Simulation summary

CsCdAs [P4/nmm, #129] by GGA-PBEsol (remark: without LO-TO splitting) => highest zone-center phonon frequency 168 cm-1